## H-terminated Ge(100)-(2×1) (one H per dimer atom), etch step (*Ge)2(*GeH)GeH + MeOH(g) → (*Ge)2(*GeH)Ge(OCH3) + H2(g) (MeOH replacing H), lateral cell size: 1.28 nm²
r²SCAN+rVV10 results
ZPE correction to the activation energy from the adsorbed state: -0.12 eV
vibrational zero-point correction to the saddle-point energy relative to the infinitely separated reactants: -0.11 eV
ΔE_ZPE of adsorption into the pre-reaction state: 0.01 eV
zero-point vibrational energy (ZPVE) correction to the reaction energy, with reactants and products at infinite separation: -0.19 eV

## Cl-terminated Si(100)-(2×1) (one Cl per dimer atom), etch step (*Si)2(*SiCl)Si• + CHF3(g) → (*Si)2(*SiCl)SiF + CHF2(g) (the dangling bond taking F from CHF3), lateral cell size: 1.18 nm²
r²SCAN+rVV10 results
ZPE correction to the activation energy from the adsorbed state: -0.06 eV
vibrational zero-point correction to the saddle-point energy relative to the infinitely separated reactants: -0.05 eV
ΔE_ZPE of adsorption into the pre-reaction state: 0.01 eV
zero-point vibrational energy (ZPVE) correction to the reaction energy, with reactants and products at infinite separation: -0.09 eV

## unpassivated clean InAs(110) surface, reaction Si (adatom) + In (top layer) → Si (top layer) + In (adatom) (an adatom's exchange into the top layer), 1.57 nm² simulation cell
r²SCAN+rVV10 results
ZPE correction to E_a: -0.01 eV
difference in zero-point energy between products and reactants (products minus reactants): 0.01 eV

## α-cristobalite SiO2(101) with 4.9 single silanols per nm², reaction O-H* + TiBr4 → O-TiBr3* + HBr (first ligand exchange), 1.63 nm² cell
r²SCAN+rVV10 results
zero-point energy correction to the activation barrier from the adsorbed state: -0.11 eV
ΔE_ZPE of the TS, referenced to infinitely separated reactants: -0.09 eV
change in zero-point energy upon adsorption, before any reaction: 0.02 eV
ΔE_ZPE of reaction, separated products minus separated reactants: -0.14 eV

## β-Si3N4(0001) surface with 6.0 OH groups and 6.0 NH groups per nm², etch step (*N)SiF3 + HCl(g) → *NH + SiClF3(g) (HCl breaking the last Si-N back bond; once the site has reacted with 2 HF), lateral cell size: 1.50 nm²
r²SCAN+rVV10 results
remark: the reference surface relaxed to a lower form; the surface is metastable, as it has a lower form
ZPE correction to the activation energy from the adsorbed state: -0.05 eV
vibrational zero-point correction to the saddle-point energy relative to the infinitely separated reactants: 0.00 eV
ΔE_ZPE of adsorption into the pre-reaction state: 0.05 eV
zero-point vibrational energy (ZPVE) correction to the reaction energy, with reactants and products at infinite separation: 0.11 eV

## Si0.5Ge0.5(100)-(2×1), with one H on each dimer atom, etch step (*Si)2(*SiH)GeH + HF(g) → (*Si)(*SiH)GeHF + *SiH (HF breaking the Ge-Si back bond), at a site where one Ge atom starts bonded to H at 1.54, Si at 2.40, Si at 2.41, Si at 2.44 Å, 1.22 nm² cell
r²SCAN+rVV10 results
remark: one random arrangement of the alloy
zero-point correction to the activation barrier from the adsorbed state: -0.11 eV
change in zero-point energy from the separated reactants to the transition state: -0.07 eV
ZPE correction to E_ads before reaction: 0.04 eV
difference in zero-point vibrational energy between the product and the separated reactants: 0.01 eV

## Si(001)-(2×1)-H surface, reaction H* + H* → H2(g) (recombinative desorption) at the two atoms of one dimer (Si-H and Sn-H), 2.36 nm² simulation cell
r²SCAN+rVV10 results
remark: the surface rearranged as it relaxed
ZPE correction to E_a: -0.07 eV
zero-point energy correction to the reaction energy to the separated products: -0.12 eV

## bare rutile TiO2(110), etch step CH3Cl(g) → CH3 (on 1 O) + Cl (on 1 Ti) (CH3Cl breaking its C-Cl bond), 1.15 nm² cell
r²SCAN+rVV10 results
remark: sensitive to the slab's thickness
zero-point correction to the activation barrier from the adsorbed state: -0.02 eV
change in zero-point energy from the separated reactants to the transition state: 0.02 eV
ZPE correction to E_ads before reaction: 0.04 eV
difference in zero-point vibrational energy between the product and the separated reactants: 0.05 eV

## unpassivated clean AlAs(110) surface, reaction Bi (adatom) + As (top layer) → Bi (top layer) + As (adatom) (an adatom's exchange into the top layer), 1.36 nm² simulation cell
r²SCAN+rVV10 results
ZPE correction to E_a: -0.01 eV
difference in zero-point energy between products and reactants (products minus reactants): -0.01 eV

## clean GaP(110), reaction PH3(g) → PH2* + H* (dissociative adsorption; PH2 goes to the Ga atom and H to the P atom) at two bonded surface atoms (bare Ga and bare P), 1.25 nm² cell
r²SCAN+rVV10 results
zero-point energy correction to the activation barrier from the adsorbed state: -0.11 eV
ΔE_ZPE of the TS, referenced to infinitely separated reactants: -0.03 eV
change in zero-point energy upon adsorption, before any reaction: 0.08 eV
zero-point correction to the reaction energy (from the separated reactants to the product): 0.04 eV

## bare (-111) surface of monoclinic HfO2, ligand transfer O* + CCl4 → O-CCl3* + Cl*, which hands Cl to a top Hf atom (originally bonded to 6 O), in-plane supercell area: 1.31 nm2
r²SCAN+rVV10 results
remark: the saddle may be that of another motion
zero-point correction to the activation barrier from the adsorbed state: -0.02 eV
change in zero-point energy from the separated reactants to the transition state: 0.01 eV

## Re(0001) with 1.0 Cl per nm² on its terrace, etch step *ReCl + *Cl → ReCl2(g) (the Re is an adatom, and takes Cl from the terrace), 1.05 nm² cell
r²SCAN+rVV10 results
ZPVE correction to the reaction barrier: -0.02 eV

## uncovered Ru(0001) surface, reaction AlCl3 → AlCl2* + Cl* (dissociative adsorption), 1.01 nm² simulation cell
r²SCAN+rVV10 results
zero-point energy correction to the activation energy from the adsorbed state: -0.01 eV
ZPE contribution to the saddle-point energy relative to the separated reactants: 0.00 eV
ZPE(adsorbed state before reaction) − ZPE(separated reactants): 0.01 eV
zero-point vibrational contribution to the energy of reaction, with the separated reactants as the zero of energy and the product as the final state: 0.01 eV

## OH/H2O-terminated AlN(0001) (3:1 ratio, all topmost Al sites occupied), etch step *Al + *OH + HBr(g) → *Al-Br + H2O(g) (HBr turning OH into H2O), lateral cell size: 1.00 nm²
r²SCAN+rVV10 results
remark: other bonds change too; the polar slab has an unscreened field; the saddle covers only a later part of the step; the saddle may be that of another motion; the surface is metastable, as it has a lower form
zero-point correction to the activation barrier (from the start of the path): 0.02 eV
vibrational zero-point correction to the saddle-point energy relative to the infinitely separated reactants: 0.15 eV

## monolayer MoS2, etch step ClF3(g) → ClF2 (near the surface, with no covalent bond to it) + F (on 1 S), where the ClF2 is held as an anion (ClF3 breaking its Cl-F bond), 1.40 nm² cell
r²SCAN+rVV10 results
zero-point correction to the activation barrier from the adsorbed state: -0.03 eV
change in zero-point energy from the separated reactants to the transition state: -0.03 eV
ZPE correction to E_ads before reaction: 0.01 eV
difference in zero-point vibrational energy between the product and the separated reactants: 0.00 eV

## uncovered Al(111) surface, reaction MoO2Cl2 → MoOCl2* + O* (dissociative adsorption), 1.10 nm² simulation cell
r²SCAN+rVV10 results
remark: a structure isn't fully relaxed; other bonds change too; the saddle covers only a later part of the step
zero-point contribution to the forward activation energy, from the start of the path: -0.02 eV

## H-covered 4H-SiC(0001) with bilayer steps, apart from the reacting sites, reaction SiH2Cl* + H* → SiH2* + HCl(g) (elimination from an adsorbed fragment; the group's Cl leaves with the other site's H) at an atom of a step's edge and the lower terrace's nearest (C-SiH2Cl and Si-H), 2.62 nm² simulation cell
r²SCAN+rVV10 results
remark: the reference surface relaxed to a lower form
ZPE correction to E_a: -0.14 eV
zero-point energy correction to the reaction energy to the separated products: -0.12 eV

## GaN(0001) with co-adsorbed H on surrounding sites, reaction NH2* + H* → NH3(g) (recombinative desorption) at two neighbouring top atoms (Ga-NH2 and Ga-H), 75% H coverage of the top-layer atoms, lateral cell area 1.05 nm²
r²SCAN+rVV10 results
remark: the surface rearranged as it relaxed
ZPE correction to E_a: -0.09 eV
zero-point energy correction to the reaction energy to the separated products: -0.04 eV

## bare Ir(111), reaction OH* → O* + H* (ligand's decomposition on a metal; following H2O → OH* + H), 1.02 nm² cell
r²SCAN+rVV10 results
ZPE correction to E_a: -0.18 eV
difference in zero-point energy between products and reactants (products minus reactants): -0.10 eV

## otherwise H-covered Si0.75Ge0.25(001)-2×1, strained to the lattice of Si (−1.0%), reaction SiHCl3(g) → SiHCl2* + Cl* (dissociative adsorption) at the two atoms of one dimer (bare Ge and bare Ge), 2.36 nm² cell
r²SCAN+rVV10 results
remark: one random arrangement of the alloy
zero-point energy correction to the activation energy from the adsorbed state: -0.01 eV
ZPE contribution to the saddle-point energy relative to the separated reactants: 0.00 eV
ZPE(adsorbed state before reaction) − ZPE(separated reactants): 0.01 eV
zero-point vibrational contribution to the energy of reaction, with the separated reactants as the zero of energy and the product as the final state: 0.02 eV

## clean Si(001)-(2×1) with one top-layer As neighbour that is not bonded to the reaction site, at the nearest like site, reaction BH3(g) → BH2* + H* (dissociative adsorption) at the two atoms of one dimer (bare Si and bare Si), 2.36 nm² simulation cell
r²SCAN+rVV10 results
zero-point energy correction to the activation energy from the adsorbed state: -0.04 eV
ZPE contribution to the saddle-point energy relative to the separated reactants: 0.06 eV
ZPE(adsorbed state before reaction) − ZPE(separated reactants): 0.10 eV
zero-point vibrational contribution to the energy of reaction, with the separated reactants as the zero of energy and the product as the final state: 0.07 eV

## fluorinated α-Al2O3(0001), with 15.3 F per nm², ligand transfer F* + TiCl4 → Cl* + TiFCl3, which hands Cl to a top Al atom (originally bonded to 3 O and 3 F), 1.37 nm² cell
r²SCAN+rVV10 results
zero-point correction to the activation barrier from the adsorbed state: -0.02 eV
change in zero-point energy from the separated reactants to the transition state: -0.02 eV
ZPE correction to E_ads before reaction: 0 eV

## bare Cu(111), reaction W(CO)6 → W(CO)5* + CO* (dissociative adsorption), 0.88 nm² cell
r²SCAN+rVV10 results
zero-point energy correction to the activation energy from the adsorbed state: -0.02 eV
ZPE contribution to the saddle-point energy relative to the separated reactants: -0.06 eV
ZPE(adsorbed state before reaction) − ZPE(separated reactants): -0.05 eV
zero-point vibrational contribution to the energy of reaction, with the separated reactants as the zero of energy and the product as the final state: -0.05 eV

## uncovered Rh(111) surface, reaction C5H5* + H* → CpH (ligand's removal by adsorbed hydrogen; following CpH → C5H5* + H*), 0.99 nm² simulation cell
r²SCAN+rVV10 results
remark: r2SCAN+rVV10's magnetism here may be an artefact
ZPE correction to E_a: 0.00 eV
zero-point energy correction to the reaction energy to the separated products: 0.11 eV

## hydroxylated m-ZrO2(-111) with 4.5 bridging OH groups per nm², reaction O-H* + BCl3 → O-BCl2* + HCl (first ligand exchange), 1.33 nm² simulation cell
r²SCAN+rVV10 results
zero-point energy correction to the activation energy from the adsorbed state: -0.03 eV
ZPE contribution to the saddle-point energy relative to the separated reactants: 0.01 eV
ZPE(adsorbed state before reaction) − ZPE(separated reactants): 0.04 eV